Computed values

Compound & Space group & System & Functional & Remark & Result \\
\hline
wurtzite beryllium oxide & - & Ga substitutional on Be (GaBe), charge -1, no free-carrier scattering, averaged over directions & PBEsol (partly with r²SCAN force constants) + T-matrix and Boltzmann transport & the same calculation in r2SCAN missed its lab check on dopants that give free carriers; the defect's scattering is probably a little low & threshold defect concentration (lowering the lattice thermal conductivity at 300 K by 10%) 3.5e+18 cm⁻³; threshold defect concentration (lowering the lattice thermal conductivity at 300 K by 50%) 4e+19 cm⁻³ \\
amorphous SiOₓ with x = 1.5 (modelled as Si44O66) & - & reaction Si-Si + H2 → Si-H + H-Si of one molecule with one Si-Si bond, at one 2.36 Å bond picked for a low transition state, with the attacked Si bonded to 2 O and 2 Si, and the leaving Si to 2 O and 2 Si at angles of 97°, 115° and 117° to the bond, at the transition state & r²SCAN+rVV10 & the glass is a bond-switching model; other bonds change too; the highest of 2 saddles & imaginary wavenumber with the rest of the glass held still 833 cm-1; distance from the attacked Si to the leaving Si 2.73 Å; distance from the attacked Si to the molecule's attacking H 2.43 Å; distance from the molecule's attacking H to the transferred H 1.27 Å; distance from the leaving Si to the transferred H 1.68 Å \\
1.5% biaxially compressed SiO$_2$/Si(001) & - & O atom (bonded to 2 Si at 1.64 to 1.68 Å with an angle of 135°; 3.0 Å from the defect's centre; 0.4 Å into the Si from the interface) at a Si vacancy (charge -1; spin moment 1 μB; 2.1 Å into the Si from the interface) in a stack & PBEsol ΔSCF on HSE06 geometries & atoms' shifts narrowly missed their lab check; one small model of the interface & initial-state part of the O 1s shift (relative to the same atom without the defect) -0.44 eV; final-state (screening) part of the O 1s shift (relative to the same atom without the defect) -0.23 eV \\
non-crystalline In$_2$O$_3$ & - & O atom (bonded to 3 In; 2.57 Å from the defect) at an O vacancy holding two H (charge 0; as two H on metals; the missing O was bonded to 4 In; nearest metals In at 2.0 Å, In at 2.2 Å, In at 2.3 Å, In at 2.4 Å and In at 3.3 Å) & LAK on r²SCAN geometries & such values missed their lab check; a learned potential made the glass & quadrupole coupling C_Q of ¹⁷O 5.33 MHz \\
BiSbTe$_3$ & P2/m, no. 10 & Rh substitutional on Sb (RhSb), an ordered alloy, with the pure elements as reservoirs & rev-vdW-DF2 with HSE06 band edges & an unsure finite-size correction; not checked against measurements & formation energy with Fermi level in mid gap 0.13 eV; most stable charge with Fermi level in mid gap 0.00 e \\
otherwise Cl-terminated Si(001)-(2×1) & - & reaction Si3H8(g) → Si3H7* + H* (dissociative adsorption) at the two atoms of one dimer (bare Si and bare Si), 2.36 nm² cell & r²SCAN+rVV10 & its k-points omit Γ, so the gap may be too wide & highest occupied level of the slab (before the step, relative to vacuum) -6.06 eV; lowest unoccupied level of the slab (before the step, relative to vacuum) -4.90 eV \\
a-In–Ga–Zn–O with cation ratio In:Ga:Zn = 2:1:1 & - & O atom (of a hydroxyl; neighbours Ga at 1.87 Å (which has 4 O), In at 2.17 Å (6 O); H at 0.983 Å; 0.98 Å from the defect) at interstitial H (charge +1; as a hydroxyl; nearest metals Ga at 2.3 Å, In at 2.6 Å, In at 2.8 Å, Ga at 3.1 Å and In at 3.2 Å) & r²SCAN with half a core hole & such values missed their lab check; a learned potential made the glass; includes a lasting rearrangement of the glass & shift of the onset of the O K-edge absorption (relative to the same atom without the defect) 2.84 eV; shift of the centroid of the O K-edge absorption (relative to the same atom without the defect) 1.68 eV \\
ferroelectric lithium niobate & - & Fe substitutional on Li (FeLi) & r²SCAN with HSE06 band edges & less sure for a partly filled d or f shell; a lower state may be missing; the carriers may be the host's own; a charge may not be stable; the host's gap is unsure; this method missed its lab check & transition level above valence band (+5/+4) 0.64 eV; transition level below conduction band (+5/+4) 4.40 eV \\
Mg3CdTe4 & P-43m & In on Mg's site, an ordered alloy & r²SCAN+rVV10 & - & unpaired electrons (charge +1) 0.0; unpaired electrons (charge 0) 1; unpaired electrons (charge -1) 0.0 \\
Ga dangling bond backed by two As atoms and one O atom near the Al$_2$O$_3$ interface with the cation-terminated (001) face of In$_{0.5}$Ga$_{0.5}$As & - & 0.5 Å into the In0.5Ga0.5As from interface 2, the lower cation-terminated (001) face of In0.5Ga0.5As against Al2O3, total charge 0, reaction: Ga-Cl + H2O → Ga-OH + HCl & HSE06 & one path at one site in one model; not checked against measurements & forward barrier 1.70 eV; reverse barrier 0.11 eV; reaction energy (final less initial state) 1.59 eV \\
Ge DB backed by three Ge atoms near the Ge(111)/GeO$_2$ interface & - & 1.0 Å into the Ge from interface 1, total charge 0, reaction: Ge• + H2 → Ge-H + H & HSE06 & one path at one site in one model; may include a change elsewhere in the stack; not checked against measurements & reaction energy from separated reactants to separated products 1.48 eV \\
cluster of 6 Nb atoms on a MoTe$_2$ monolayer & - & unreacted with the surface & PBEsol & the same calculation in r2SCAN+rVV10 missed its lab check; the flat form isn't level & energy of the heaped or upright form less the flat-lying form -2.31 eV \\
MgZnO2 (Pmc21) with Hf on 6.25% of the Mg sites (1.3×10²¹ cm⁻³) & - & ordered alloy, periodic array of neutral dopants, at the undoped r2SCAN lattice, no spin-orbit coupling & TASK on r²SCAN geometries & the same calculation in HSE06 missed its lab check & rise of the absorption edge (undoped host with as many electrons in rigid bands) 1.508 eV; optical effective mass (undoped host with as many electrons in rigid bands) 0.599 m_e; unscreened plasma energy (undoped host with as many electrons in rigid bands) 2.47 eV \\
beta-gallium oxide & - & Fe-Zn pair (FeGa–ZnGa), charge +2, spin 3, on the Ga site with 4 O at a mean 1.84 Å and the Ga site with 6 O at a mean 2.00 Å, about C1 symmetry, nucleus: Zn with 4 O at 1.89 to 2.00 Å, part of the defect, 3.3 Å from the atom with the most spin & HSE06 & the ground state is unsure; the isotropic part lacks core polarization & principal ⁶⁷Zn hyperfine value (smallest in size) -1.29 MHz; principal ⁶⁷Zn hyperfine value (middle in size) -2.14 MHz; principal ⁶⁷Zn hyperfine value (largest in size) -2.46 MHz \\
hydroxyl-terminated monoclinic HfO$_2$($\bar{1}$11) with 2.3 terminal and 2.3 bridged OH per nm² & - & band of the antisymmetric Hf-O stretch of O bonded to three Hf and Ru (the higher in wavenumber of 2 such; one mode per cell) at the reacting site after the step O-H* + RuCp2 → O-Ru(C5H5)* + CpH, 1.3 nm² cell & r²SCAN+rVV10 & the product may have lower forms & mean length of the stretching bonds 2.135 Å; Cartesian force constant between the bond's two atoms (along the bond) 4.4 eV/Å² \\
non-crystalline Ga-Zn oxide of metal composition Ga:Zn = 5:1 & - & Ga atom (bonded to 5 O; 3.79 Å from the defect) at interstitial H (charge +1; as a hydroxyl; nearest metals Ga at 2.4 Å, Zn at 2.6 Å, Ga at 2.6 Å, Zn at 3.1 Å and Ga at 3.1 Å) & r2SCAN & such values missed their lab check; a learned potential made the glass; includes a lasting rearrangement of the glass & quadrupole coupling C_Q of ⁷¹Ga 7.1 MHz; field-gradient asymmetry η 0.04 \\